Calculated properties

Within r2SCAN, the neutral Zr vacancy (site 3 of 3) in C8Ta5Zr3 (space group Cm) (48-atom cell) is found to have a density of states within about 0.4 eV of the Fermi level of 0.256 states/eV per atom. Within HSE06, FeCo7Ni2 (space group P3m1) (remark: doubtful: the run may have ended in a false, metastable or unconverged electronic or spin state) is found to have a density of states within about 0.4 eV of the Fermi level of 0.360 states/eV per atom, a spin polarisation near the Fermi level of -45.59 % and a largest spin moment on one atom of 3.007 μB. As substituting for Si (10-fold site) in Co2AuSi4 (space group R-3m) (1 in 16) was studied in PBEsol, where its density of states within about 0.4 eV of the Fermi level equals 0.375 states/eV per atom. Within HSE06, the neutral Zn vacancy in La2PdZn (space group P2_1/m) (32-atom cell) is found to have a density of states within about 0.4 eV of the Fermi level of 0.777 states/eV per atom. Au replacing Ru in La3Ru (space group Pnma) (1 in 8) was studied in r²SCAN+rVV10, where its density of states within about 0.4 eV of the Fermi level equals 1.081 states/eV per atom. Sc replacing Ta (site 3 of 3) in Ta5W3 (space group P4/mmm) (1 in 20) was studied in r²SCAN+SOC, where its density of states within about 0.4 eV of the Fermi level equals 0.939 states/eV per atom. Within r²SCAN+SOC, Mn replacing Rh in Al3PdRh2Zr3 (space group P31m) (1 in 6) is found to have a density of states within about 0.4 eV of the Fermi level of 0.510 states/eV per atom. Hf4N6TiZr (space group P3) was studied in r2SCAN, where its density of states within about 0.4 eV of the Fermi level equals 0.268 states/eV per atom.